crystal, space group, case, theory, remark, result
tetragonal Nb4N3, -, -, HSE06, -, density of states N(E) averaged over approximately E_F ± 0.2 eV 0.307 states/eV per atom
GaBP2, P-4m2, -, HSE06, -, average volume per atom 16 Å^3/atom
Rb2PdF2Br2, Pmm2, lattice parameters set to Rb2PdF2Cl2 values, r2SCAN, without LO-TO splitting, ω_max(Γ) 429 cm-1
CdZn3S2Se2, Amm2, -, PET-OMat-S (machine-learned potential), -, arithmetic mean of the Voigt and Reuss shear moduli 25.74 GPa; polycrystalline Young's modulus (Hill) 67.15 GPa; Hill-averaged Poisson ratio 0.304; longitudinal sound velocity v_l (polycrystalline) 4.403 km/s; polycrystalline shear wave velocity 2.335 km/s; Debye temperature Θ_D from the average sound velocity 271.9 K
Cd4ZnS4Te, Imm2, -, r2SCAN, -, lattice parameter along the a axis 4.183 Å; length of lattice vector b 4.184 Å; lattice constant c 29.53 Å; density ρ 4.953 g/cc; mean NN distance 2.527 Å
BiPO4, Cmcm, at 6 GPa, r2SCAN, -, total (electronic + ionic) dielectric constant 35
Ti3Ir2NiAl3, P-62m, -, BLYP, -, formation energy -0.9 eV atom⁻¹
CaMgSn2O6, Imm2, -, MACE-MPA-0+D3(BJ) (machine-learned potential), -, average volume per atom 12 Å^3/atom
Ba3Mg2, P-3m1, -, r2SCAN, -, average volume per atom 50 Å^3/atom
Ga2AlBSb4, P3m1, -, PBEsol, -, B_0 59 GPa
Rh4Cu, I4/m, -, r2SCAN, -, density of states N(E) averaged over approximately E_F ± 0.4 eV 1.237 states/eV per atom
Co2NiAl, P4/mmm, 6 GPa, BEEF-vdW, -, average volume per atom 11 Å^3/atom